Simulation summary

When the reaction O-GaMe2* + AcOH → O-GaMe(OAc)* + CH4 (co-reactant's ligand exchange; following O-H* + GaMe3 → O-GaMe2* + CH4; the grafted Ga is bonded to one O and one OH of the surface) on α-cristobalite SiO2(101) with a single-silanol surface concentration of 4.9 × 10¹⁴ cm⁻² (in-plane supercell area of 1.63 nm²) is calculated with r2SCAN+rVV10 (remark: charges from the smooth valence density), the net Bader charge of the reacting Ga at the TS is 1.59 e, the net Bader charge of the reacting C at the TS is -0.55 e and the net Bader charge of the reacting H at the TS is 0.45 e.